First-principles data

Compound	Symmetry	Case	Method	Work function [eV]
yttrium indium telluride Y5InTe4	No. 87	(310) face	r²SCAN+rVV10	3.33
intermetallic Sr3Ag2	No. 148	(0001) face	DFT-r2SCAN	2.62
Hf2Zr3N4	C2/m	(301) surface	DFT-r2SCAN	2.68
cobalt palladium silicide CoPd3Si8	No. 221	(100) face, non-spin-polarized	DFT-r2SCAN	4.55
W2Al	P-3m1	(10-12) surface	DFT-r2SCAN	4.42
Sc5AsSe4	No. 71	(010) face	DFT-r2SCAN	3.12
ZnPbBiAs	R3m	(11-20) surface	RPBE	4.08
Zr6CN2	No. 136	(101) face	DFT-r2SCAN	3.06
niobium palladium boride NbPdB	No. 62	(001) face	DFT-r2SCAN	4.18
intermetallic Mg3AuGa3	No. 12	(11-2) face	DFT-r2SCAN	3.87
intermetallic ScMgNi	No. 63	(010) face, non-spin-polarized	DFT-r2SCAN	3.50
nickel gallium germanide Ni2Ga2Ge	No. 164	(11-20) face, non-spin-polarized	DFT-PBEsol	4.68